Calculated properties

| compound | system | functional | remark | lower limit of log10 of the uptake rate on TiN(100) over that on SiO2 (250 °C) | upper limit of log10 of the uptake rate on TiN(100) over that on SiO2 (250 °C) |
|---|---|---|---|---|---|
| adsorbate-free TiN(100) paired with non-crystalline SiO2 bearing 4.1 OH per square nanometre | initial uptake of MoOF4 after the inhibitor acetic acid (100 Pa; a full layer wherever it stays), precursor partial pressure 10 Pa | transition-state theory on r2SCAN+rVV10 (no better than guessing on published processes) | this method missed its lab check on sticking probabilities; first steps on ideal surfaces, not a film's selectivity; one patch of a glass that a learned potential made; the limits are for a further step that takes 1 s or no time; the slab has a lower form; this approach missed its lab check on selectivity; uptake on TiN(100) may be too low | -4.8 | 11.1 |